compound & space group & system & functional & remark & result \\
\hline
orthorhombic CuFeO$_5$P & No. 62 & at 600 K & r²SCAN+U & - & phonon thermal conductivity (κ$_{ph}$) 2.7 W m-1 K-1; monoisotopic lattice thermal conductivity 2.7 W m-1 K-1; lattice thermal conductivity at a grain size of 100 nm 2.3 W m-1 K-1; lattice thermal diffusivity (D$_{lat}$) 0.79 mm²/s; volumetric heat capacity at constant volume 3.38 MJ/(m³ K); heat-capacity-weighted anharmonic linewidth-to-frequency ratio in percent 4.3 \\
tetragonal Cl$_8$EuSr$_3$ & No. 139 & - & r²SCAN+rVV10 & without LO-TO splitting & highest Γ-point phonon frequency 216 cm^-1 \\
alluaudite Fe$_2$MnNaO$_{12}$P$_3$ & - & - & r²SCAN+U and HSE06 & - & ε(0) 10.0 \\
orthorhombic As$_2$Rb$_2$Si & No. 72 & - & r²SCAN+rVV10 & - & maximum phonon frequency 419 cm^-1; phonon band centre 150 cm^-1; equivalent Debye temperature for the first phonon frequency moment 289 K; largest phonon band gap 100 cm^-1; zero-point energy (ZPE) 28.0 meV/atom; specific heat at constant volume at 298 K 0.335 J/(g K) \\
monoclinic O$_7$P$_2$Pt & No. 14 & - & DFT (r2SCAN) & - & Pt-projected mean phonon frequency 203 cm^-1; P-projected mean phonon frequency 635 cm^-1; O-projected mean phonon frequency 546 cm^-1 \\
SrGe2B2O8 & Pnma & - & DFT (r2SCAN) & - & Sr RMS displacement per axis at 298 K 0.083 Å; Ge RMS displacement per axis at 298 K 0.063 Å; B RMS displacement per axis at 298 K 0.073 Å; O RMS displacement per axis at 298 K 0.092 Å \\
monoclinic BBiGa$_2$O$_6$ & No. 15 & negative charge carriers (e⁻) & r²SCAN + SOC & - & Seebeck coefficient at 600 K and a carrier concentration of 1e+18 cm⁻³ -726 μV/K; Seebeck coefficient at 600 K and a carrier concentration of 1e+19 cm⁻³ -527 μV/K; Seebeck coefficient at 600 K and a carrier concentration of 1e+20 cm⁻³ -329 μV/K; Seebeck coefficient at 600 K and a carrier concentration of 1e+21 cm⁻³ -135 μV/K \\
tetradymite-type Sb$_2$SeTe$_2$ & No. 166 & - & r²SCAN+rVV10 & - & specific heat capacity at 300 K 0.215 J/(g K) \\